Computed values

r2SCAN meta-GGA run on SnRhS (space group P2_1/c) finished: optical transition energy (median) = 2.376 eV
GGA-PBEsol run on Cu2SrO4 (space group I4_1/a) finished: optical transition energy (median) = 2.519 eV
GGA-PBEsol run on ordered ZnSe0.125Te0.875 (space group Pmm2), +2.4% [100]/[001] shear strain finished: optical transition energy (median) = 4.455 eV, elastic strain energy = 1.614 meV per atom, σ_shear = 0.798 GPa
r2SCAN meta-GGA run on LiRbGeF6 (space group P312) finished: optical transition energy (median) = 16.89 eV
r2SCAN meta-GGA run on Pb2ZnGe2O7 (space group P-421m) finished: optical transition energy (median) = 7.652 eV
r2SCAN meta-GGA run on PbTiO3 (space group R3c) finished: optical transition energy (median) = 6.169 eV
HSE06+BSE run on KNbO3 (space group Pm-3m), +3% uniaxial strain along [001], other dimensions held finished: optical transition energy (median) = 5.030 eV
r2SCAN meta-GGA run on MgBa2SeO6 (space group Fm-3m), (001) plane strained biaxially by -2.4% finished: optical transition energy (median) = 10.26 eV, elastic strain energy = 10.50 meV per atom, half-trace of the in-plane stress tensor (compression negative) = -5.564 GPa
GGA-PBEsol run on 3R beta-CuCNS (space group R3m) finished: optical transition energy (median) = 5.022 eV
BEEF-vdW run on Ag2GeSSe2 (space group Cmc2_1) finished: optical transition energy (median) = 3.163 eV
AM05 run on ZrAu3NaSe2S2 (space group Cmm2) finished: optical transition energy (median) = 3.459 eV
GGA-PBEsol run on In2BiLaO6 (space group Pmn2_1), (010) plane strained biaxially by +1% finished: optical transition energy (median) = 6.266 eV, elastic strain energy = 1.486 meV per atom, half-trace of the in-plane stress tensor (compression negative) = 1.907 GPa
MGGAC run on AlIn4P4Sb (space group Imm2), at a pressure of 2 GPa finished: optical transition energy (median) = 4.923 eV
optPBE-vdW run on SnAg2SrS3Se (space group P1) finished: optical transition energy (median) = 4.651 eV
r2SCAN meta-GGA run on CdZn3O4 (space group P-4m2), -1.5% biaxial strain in the (001) plane finished: optical transition energy (median) = 5.219 eV, elastic strain energy = 1.741 meV per atom, half-trace of the in-plane stress tensor (compression negative) = -1.387 GPa
r2SCAN meta-GGA run on VTaP2O10 (space group P4mm), at a pressure of 6 GPa finished: optical transition energy (median) = 6.654 eV